First-principles data

orthorhombic NaLi2F3 (sodium lithium fluoride) in Immm, #71 was studied in PBEsol, where its shear modulus (VRH average) equals 27.89 GPa, its aggregate Young's modulus Y (VRH) equals 71.61 GPa, its Poisson's ratio (Voigt–Reuss–Hill average) equals 0.284, its isotropic aggregate VP equals 5.950 km s⁻¹ and its shear sound speed (polycrystalline) equals 3.268 km s⁻¹.